DFT results

## CoZn (space group P-6m2), +2.25% biaxial strain in the (0001) plane
CHGNet 0.3.0 (machine-learned potential) results
lowest zone-center optical phonon frequency (negative if imaginary): 126.4 1/cm

## FeNiCdZn (space group Pmm2), -2.4% biaxial strain in the (001) plane
revPBE results
average DOS within approximately ±0.2 eV of the Fermi level: 0.595 states/eV per atom
Fermi-surface average of v<sub>F</sub>: 3.583 10⁵ m/s
spin polarization near E<sub>F</sub>: -47.87 %
max. atomic spin moment m<sub>s</sub>: 2.682 Bohr magnetons

## CoPdGe<sub>2</sub> (space group Pmm2)
DFT-PBE results
density of states at the Fermi level: 0.641 states/eV per atom
Fermi-surface average of v<sub>F</sub>: 2.874 10⁵ m/s
spin polarization near E<sub>F</sub>: -56.92 %
max. atomic spin moment m<sub>s</sub>: 0.312 Bohr magnetons

## wurtzite indium arsenide
DFT-PBEsol results
unit-cell edge length a: 4.296 Å
c-axis lattice parameter: 7.058 Å
ρ: 5.585 g cm⁻³
nearest-neighbor distance averaged over all atoms: 2.634 Å
shortest As nearest-neighbour distance: 2.634 Å
largest As–ligand distance in the first coordination shell: 2.642 Å
lab value: a = 4.274 Å (wurtzite); InAs (F-43m): density = 5.7 g/cm³

## LaB<sub>6</sub> (lanthanum hexaboride) (space group Pm-3m), lattice parameters set to CaB<sub>6</sub> values
DFT-PBEsol results
average DOS within approximately ±0.2 eV of the Fermi level: 0.128 states/eV per atom

## CoPtPdNi (space group Cmmm), +0.5% uniaxial strain along [001]
DFT-PBE results
unit-cell edge length a: 7.485 Å
b lattice parameter: 10.67 Å
c-axis lattice parameter: 2.697 Å
ρ: 12.92 g cm⁻³
nearest-neighbor distance averaged over all atoms: 2.567 Å
shortest Pd nearest-neighbour distance: 2.574 Å

## TiMo<sub>3</sub> (space group Pm-3n)
EAM (force field) results
remark: without LO-TO splitting
top zone-centre optical mode: 331 1/cm

## PdPtIr<sub>2</sub>Si<sub>4</sub> (space group Pm), (001) in-plane biaxial strain of +1.6%
LAK results
volume: 15 A^3/atom

## ZrMg<sub>4</sub>Sr (space group P-6m2)
DFT (r2SCAN) results
calculated bandgap: 0.0 eV

## anti-Ruddlesden-Popper Sr<sub>4</sub>Sb<sub>2</sub>O (space group I4/mmm)
SCAN results
calculated bandgap: 1.3 eV

## Ba3P6N8O6 (space group P-3), +1.5% shear strain between [1-100] and [11-20]
DFT-PBEsol results
strain energy: 0.673 meV atom⁻¹
shear stress σ<sub>s</sub>: 1.119 GPa

## Sr2ZrSnO6 (space group I4/m)
DFT-PBE results
unit-cell edge length a: 5.791 Å
c-axis lattice parameter: 8.339 Å
ρ: 5.715 g cm⁻³
nearest-neighbor distance averaged over all atoms: 2.195 Å

## NbLaC<sub>2</sub> (space group P4/mmm)
DFT (r2SCAN) results
lowest zone-center optical phonon frequency (negative if imaginary): -501.6 1/cm

## L12 lanthanum tristannide (space group Pm-3m)
DFT-PBE results
average DOS within approximately ±0.4 eV of the Fermi level: 0.503 states/eV per atom

## Co<sub>2</sub>BeO<sub>3</sub> (space group Imm2), (001) in-plane biaxial strain of -3%
DFT-PBE results
calculated minimum direct energy gap: 0.348 eV

## Ni<sub>3</sub>IrSiGe<sub>3</sub> (space group Pm)
DFT-PBEsol results
average DOS within approximately ±0.2 eV of the Fermi level: 0.298 states/eV per atom

## BiSbSeTe<sub>2</sub>, freestanding sheet
hybrid DFT (HSE06) results
remark: doubtful
valence band maximum below the vacuum level: 5.2 eV

## BiZr<sub>3</sub>N (space group Cmcm)
DFT-PBE results
formation energy: -0.9 eV/atom

## VSnS4 (space group P3m1)
PBE+D3(BJ) results
volume: 20 A^3/atom

## V<sub>4</sub>SrCs<sub>2</sub>O<sub>12</sub> (space group P4/mmm), at 3 GPa
DFT-PBEsol results
low-frequency dielectric constant: 8

## Al<sub>5</sub>AgS<sub>8</sub> (space group F-43m)
PBE0 results
calculated bandgap: 3.0 eV

## Nb<sub>2</sub>TaZrN<sub>4</sub> (space group P-6m2)
PET-MAD-S 1.6 (machine-learned potential) results
bulk modulus B: 241 GPa

## Ge<sub>2</sub>Sb<sub>2</sub>Te<sub>5</sub> (GST) (space group Cm), (001) in-plane biaxial strain of -1%
MACE-MPA-0 (machine-learned potential) results
strain energy: 1.417 meV atom⁻¹
avg. in-plane stress (+ = tension): -0.704 GPa

## Al<sub>2</sub>Ni (space group Immm), (001) in-plane biaxial strain of -2.4%
DFT (r2SCAN) results
volume: 13 A^3/atom